Simulation summary

Crystal  System  Theory  Remark  Nearest Cu neighbour distance from the Zn solute [Å]  Nearest Al neighbour distance from the Zn solute [Å]  Bader charge of the zinc solute [e]  Voronoi volume V$_{V}$ of solute Zn [Å^3]
Zn substituting for Al at the (101)[010] symmetric tilt grain boundary in θ-CuAl2  most stable site, one solute atom per 0.92 nm²  r2SCAN  a lower structure of the clean boundary exists  2.41  2.60  -0.33  14.3